Simulation summary

Cs2Te3 (Cmc2_1) was studied in DFT (LDA), where its hole mass (harmonic mean over directions) equals 0.554 m_e.
Within r2SCAN+D3(BJ), ordered Ga0.625Al0.375Se (P3m1) (+1% biaxial strain parallel to (0001)) is found to have a lattice constant a of 3.787 Å, a lattice constant c of 32.20 Å, a density of 4.407 g/cm³, a mean distance to the nearest neighbour of 2.458 Å, a shortest distance from Al to its first shell of neighbours of 2.450 Å and a longest distance from Al to its first shell of neighbours of 2.483 Å.
Pb3Sn3WO12 (R3) was studied in CHGNet 0.3.0 (machine-learned potential), where its bulk modulus equals 93 GPa.
Within DFT (LDA), In2AlP2As (P3m1) (+3% biaxial strain parallel to (0001)) is found to have a mean electron effective mass of 0.04 m_e.
SnO (tin monoxide) (Pmn2_1) (-1% [001] uniaxial strain) was studied in rSCAN, where its mean electron effective mass equals 0.32 m_e.
Zn3InAlO6 (R3m) (-0.5% biaxial strain parallel to (0001)) was studied in HSEsol, where its computed smallest direct gap equals 2.974 eV.
Within DFT-PBEsol, BaPbHfZrO6 (Pmmm) (+1.5% biaxial strain parallel to (001)) is found to have a longest distance from Pb to its first shell of neighbours of 2.979 Å and a strain normal to the (001) plane of -1.109 %.
CeB6 (cerium hexaboride) (Pm-3m) was studied in DFT (LDA) (remark: doubtful), where its density of states within about 0.2 eV of the Fermi level equals 0.984 states/eV per atom and its spin polarisation near the Fermi level equals 92.16 %.
Hg3ZnSe2TeS (Pm) (-1% biaxial strain in the (001) plane) was studied in DFT-PBEsol, where its computed band gap equals 0.00 eV.
Within DFT-PBE, HfSn3O8 (Pm) (+1.6% [100] uniaxial strain) is found to have a lattice constant a of 6.017 Å, a lattice constant b of 4.002 Å, a lattice constant c of 9.493 Å, a density of 4.814 g/cm³, a mean distance to the nearest neighbour of 1.996 Å and a shortest distance from O to its first shell of neighbours of 1.927 Å.
Ni2InAlO5 (P6_3/mmc) was studied in PBE+U, where its formation energy equals -1.77 eV/atom.
AuTlO2 (R-3m) was studied in PET-MAD-S 1.6 (machine-learned potential), where its volume equals 14.6 Å³/atom.
Lu6AuCd (Pm-3) was studied in DFT-PBE, where its density of states within about 0.2 eV of the Fermi level equals 1.222 states/eV per atom.
Gd2La5Pt16 (I-42m) was studied in PBE+U, where its lattice constant a equals 7.823 Å and its lattice constant c equals 15.54 Å.
Within DFT (LDA), GaAl3N4 (Cm) (-1.5% biaxial strain in the (001) plane) is found to have a mean electron effective mass of 0.31 m_e.
A nanosheet of ordered W0.5Mo0.5Te2 (in-plane strain: +1.2%, biaxial) was studied in HSE06@PBE, where its electron affinity equals 3.50 eV.
Within SevenNet-0 (machine-learned potential), AlPt3 (Pm-3m) (remark: without LO-TO splitting) is found to have a highest zone-center phonon frequency of 150 cm-1.
HfNb2TaC4 (R3m) was studied in DFT (LDA) (remark: doubtful: it includes the strain energy of another functional's geometry), where its formation energy equals -0.80 eV/atom.
Within DFT-r2SCAN, face-centered cubic palladium is found to have a density of states within about 0.2 eV of the Fermi level of 2.067 states/eV per atom, a mean Fermi velocity of 2.897 10⁵ m/s, a shear modulus (Hill average) of 41.47 GPa, a Young's modulus (Hill average) of 115.8 GPa, an elastic constant C11 of 215.6 GPa and an elastic constant C12 of 171.9 GPa. As measured, it has a shear modulus of 48.1 GPa (293 K), a Young's modulus of 121 GPa (fcc, 293 K, dynamic), a C11 of 227 GPa (cubic, single crystal, 298 K, adiabatic) and a C12 of 177.1 GPa (single crystal, 293 K, ultrasonic).
Within PBE+U, Ba6IrMn5O18 (P3m1) is found to have a net magnetic moment of 0.65 μB/atom.
Y2PICl2 (Pmmm) was studied in PET-MAD-S 1.6 (machine-learned potential), where its volume equals 29.3 Å³/atom.
Within DFT-PBE, MnZnSb2O7 (C2) (+1.6% [010] uniaxial strain) is found to have a largest spin moment on one atom of 4.421 μB, an energy relative to the unstrained cell of 0.436 meV/atom and a uniaxial stress, positive in tension of 0.572 GPa.
CoPt (P4/mmm) (keeping the PdPt lattice) was studied in EAM (force field) (remark: without LO-TO splitting), where its highest zone-center phonon frequency equals 179 cm-1.
SiC (P3m1) was studied in GFN1-xTB (tight binding), where its bulk modulus equals 204 GPa. Measurements on SiC (β (cubic), F-43m) find a bulk modulus of 224 GPa.